Simulation summary

We ran r2SCAN+rVV10 with HSE06 band edges on P4/nmm ZrS (001)/Immm CsS (011) (remark: this method failed a lab check: a barrier's change between two metals on one substrate) and found that its Schottky barrier to the conduction band is 1.91 eV and its Schottky barrier to the valence band is 0.79 eV.
When P-6m2 MoP (0001) on P3112 V6C5 (0001) is calculated with r2SCAN+rVV10, the work of separation is 5.92 J m⁻², the minimum interfacial distance is 2.08 Å and the Φ(MoP) − Φ(V6C5) is -1.33 eV.
When a film of Mo on c-BN (001) is calculated with DFT (r2SCAN), the interface energy is 4.62 J m⁻².
We ran r2SCAN+rVV10 on C2/c Nb2O5 (100) on Cmcm MgTi2O5 (001) and found that its work of separation is 1.26 J m⁻², its minimum interfacial distance is 2.01 Å and its interfacial dipole shift is 2.30 eV.
When the Li interstitial at the interface between GaP and the Si(001) substrate (impurity sheet density 1.69×10¹⁴ cm⁻²) is calculated with hybrid DFT (HSE06), the segregation energy relative to bulk silicon is 0.01 eV, the segregation energy E_seg from the GaP interior is -0.37 eV and the partition energy ΔE_part (GaP − Si) is 0.38 eV.
We ran r2SCAN+rVV10 with HSE06 band edges on Cmc21 Al4CO4 (110) grown on P-31m CaSb2O6 (11-20) and found that its valence band step from CaSb2O6 to Al4CO4 is 1.66 eV and its conduction band step from CaSb2O6 to Al4CO4 is 2.06 eV.
When Pm-3m YPt3 (100) on I4/mmm CaO2 (001) is calculated with r2SCAN+rVV10 (remark: this method failed a lab check: work of separation), the work of separation is 5.01 J m⁻².
When a film of ScGa2 on c-BN (001) is calculated with r2SCAN with HSE06 band edges (remark: this method failed its lab check), the Schottky barrier to the conduction band is 3.08 eV and the Schottky barrier to the valence band is 2.70 eV.
We ran r2SCAN+rVV10 with HSE06 band edges on Pnma Sr2Sn (001) grown on R-3m Ca2PI (10-11) and found that its valence band step from Ca2PI to Sr2Sn is 1.95 eV and its conduction band step from Ca2PI to Sr2Sn is 0.15 eV.
We ran r2SCAN+rVV10 on Mg (0001)/1L h-BN and found that its unrelaxed work of adhesion is 0.206 J m⁻², its interface distance d is 3.857 Å, its contact work function is 3.906 eV and its vacuum-level shift ΔE_vac upon sheet adsorption is -0.406 eV.
We ran r2SCAN+rVV10 with HSE06 band edges on Pna21 CdP2 (100) grown on Pm-3m RbAu (110) and found that its valence band step from RbAu to CdP2 is -0.84 eV and its conduction band step from RbAu to CdP2 is 1.10 eV.
We ran r2SCAN+rVV10 with HSE06 band edges on Fddd Sc2Te3 (001) grown on P63mc CuI (11-20) and found that its valence band step from CuI to Sc2Te3 is 0.92 eV and its conduction band step from CuI to Sc2Te3 is -1.34 eV.
When Pt3Zn on β-Ga2O3(100) is calculated with DFT (r2SCAN), the interface energy is 1.68 J m⁻².
We ran dielectric-dependent PBE0 on the 1L WS2/amorphous Al0.7Si0.3O1.65 interface (remark: a learned potential made the glass; this method failed its lab check) and found that its calculated electronic band gap of the insulating layer is 7.866 eV.
We ran r2SCAN+rVV10 on P63/mmc Hf3Al3C5 (0001) on R3m BaTiO3 (11-20) (remark: this method failed a lab check: work of separation) and found that its work of separation is 2.09 J m⁻².
We ran r2SCAN+rVV10 with HSE06 band edges on Im-3m W (111)/R-3m YOF (0001) (remark: this method failed a lab check: a barrier's change between two metals on one substrate) and found that its Schottky barrier to the conduction band is 2.10 eV and its Schottky barrier to the valence band is 4.56 eV.